According to DFT-r2SCAN, Zr2Ni3PtSi4 (space group P-4m2) has a volume of 14.1 Å³ per atom. At the DFT-HSE06 level, orthorhombic ZnNa$_2$F$_5$ (space group Immm) shows a sizes of the largest moments within atomic spheres (Zn) of 0.31 μB and a sizes of the largest moments within atomic spheres (F) of 0.18 μB. According to DFT-r2SCAN, tetragonal Al$_5$IrZr (space group P4/mmm) has a reflectance (450 nm) of 49 %, a reflectance (550 nm) of 48 %, a reflectance (633 nm) of 51 % and a reflectance (650 nm) of 51 %. According to DFT-r2SCAN, trigonal Sn$_2$Pd$_4$Mg$_3$ (space group P-3m1) has a states at the Fermi level of 0.29 per eV per atom. At the DFT-r2SCAN level, Ba8In2Sn (space group Immm) shows a site moments (In) of -0.09 μB. According to DFT-r2SCAN, Cu2FeSnSe4 (space group I-42m) has a mean Bader charge (Cu) of 0.43 e, a mean Bader charge (Fe) of 0.93 e, a mean Bader charge (Sn) of 1.18 e and a mean Bader charge (Se) of -0.74 e. At the DFT-r2SCAN level, hexagonal AgSrSi (space group P-6m2) shows a calculated band gap of 0.00 eV. At the DFT-r2SCAN level, HfTaSnC (space group P-3m1) shows an electrons per atom (filled shells, Hf 5d) of 3.0, a band centre from the Fermi level (filled shells, Hf 5d) of -3.36 eV, an electrons per atom (filled shells, Ta 5d) of 4.0, a band centre from the Fermi level (filled shells, Ta 5d) of -3.50 eV, an electrons per atom (filled shells, Sn 5s) of 1.4 and a band centre from the Fermi level (filled shells, Sn 5s) of -8.10 eV. According to DFT-r2SCAN, Ir4Zn2SnGe (space group P4/mmm) has a mean Bader basin volume (Ir) of 17.9 Å³, a mean Bader basin volume (Zn) of 9.8 Å³, a mean Bader basin volume (Sn) of 13.8 Å³ and a mean Bader basin volume (Ge) of 11.0 Å³. According to DFT-r2SCAN, orthorhombic GaCoSe$_3$ (space group Pnma) has a field gradient Vzz (Co) of 2.03 ×10²¹ V/m², a field gradient's asymmetry (Co) of 0.67, a quadrupole coupling size (Co) of 20.7 MHz, a highest NQR line (Co) of 4.22 MHz, a field gradient Vzz (Ga) of 0.61 ×10²¹ V/m² and a field gradient's asymmetry (Ga) of 1. According to DFT-r2SCAN, LiBaIrF6 (space group P312) has an electrons per atom (filled shells, Ba 5p) of 5.9, a band centre from the valence band top (filled shells, Ba 5p) of -11.83 eV, an electrons per atom (filled shells, Ir 5d) of 7.0, a band centre from the valence band top (filled shells, Ir 5d) of -1.75 eV, an electrons per atom (filled shells, F 2p) of 5.7 and a band centre from the valence band top (filled shells, F 2p) of -5.01 eV. According to r²SCAN+U, Ac3Be2CrO8 (space group P-3m1) has a sizes of spin moments (with spin-orbit coupling, Cr) of 2.40 μB.